First-principles data

We ran r2SCAN+rVV10 on orthorhombic MoO$_{3}$·H$_{2}$O (space group Cmcm, no. 63) and found that its volume per atom is 11 Å³/atom.